Simulation summary

At the PBE level, a neutral Mg vacancy (site 3 of 3) in Mg4SnSi3N8 (space group C2) (32-atom cell, from the pure elements) shows a formation energy of 5.97 eV.

At the PBE level, the neutral $\mathrm{O_{i}}$ defect in hexagonal tantalum diboride (24-atom simulation cell, Ta-rich chemical potentials) (remark: doubtful: it includes the strain energy of another functional's geometry) shows a formation energy of 2.54 eV.

At the MACE-MPA-0 (machine-learned potential) level, the neutral $\mathrm{Sb_{As}}$ defect (site 2 of 4) in trigonal In$_{2}$GaAs$_{2}$Sb (space group P3m1) (36-atom simulation cell, with respect to the elemental phases) shows a formation energy of 0.36 eV.

At the PET-OMat-S+D3(BJ) (machine-learned potential) level, the neutral $\mathrm{V_{N}}$ defect (site 3 of 4) in monoclinic GeSi$_{2}$N$_{4}$ (space group P2$_{1}$/m) (28-atom simulation cell, with respect to the elemental phases) shows a formation energy of 4.30 eV.

According to r2SCAN, the neutral $\mathrm{Zr_{Na}}$ defect (site 2 of 2) in orthorhombic Na$_{3}$ZrF$_{8}$ (space group Cmcm) (24-atom simulation cell, with respect to the elemental phases) (remark: doubtful: it includes the strain energy of another functional's geometry) has a formation energy of -8.01 eV.

According to PBE, the neutral $\mathrm{V_{C}}$ defect (site 3 of 6) in trigonal PbSi$_{5}$C$_{6}$ (space group P3m1) (36-atom simulation cell, with respect to the elemental phases) has a formation energy of 2.55 eV.

At the LDA level, the neutral $\mathrm{C_{i}}$ defect in tetragonal Nb$_{3}$Sb (space group P4$_{2}$/mmc) (-2.4% biaxial (001) strain, 32-atom supercell, Nb-rich conditions) shows a formation energy of 2.48 eV.

According to LDA, a neutral C vacancy in KMo2AgC2 (space group P-6m2) (24-atom cell, from the pure elements) (remark: doubtful: it includes the strain energy of another functional's geometry) has a formation energy of 1.02 eV.

According to PBEsol, a neutral C interstitial in Ti3Ta3Al2C4 (space group P3m1) (48-atom cell, from the pure elements) has a formation energy of 1.04 eV.

At the PBEsol level, the neutral $\mathrm{V_{S}}$ defect in tetragonal Lu$_{2}$CdS$_{4}$ (space group I4$_{1}$/amd) (28-atom simulation cell, with respect to the elemental phases) shows a formation energy of 3.46 eV.

At the PBE level, a neutral F interstitial in Na2HgO2 (space group I4/mmm) (25-atom cell, from the pure elements) shows a formation energy of -1.90 eV.

At the AM05 level, the neutral $\mathrm{V_{O}}$ defect (site 4 of 6) in monoclinic titanium orthosilicate (TiSiO$_{4}$) (space group P2) (36-atom simulation cell, with respect to the elemental phases) shows a formation energy of 4.96 eV.